First-principles data

Task: estimate the PET-OMat-S (machine-learned potential) result for BaFe2SnO6 (P4/mmm).
Answer: C$_{44}$ 67.19 GPa and Poisson's ratio from the Hill-averaged bulk and shear moduli 0.335

Q: What does revPBE give for IrFeCoSi (F$\bar{4}$3m)?
A: The magnetic moment is 1.2 μB per atom.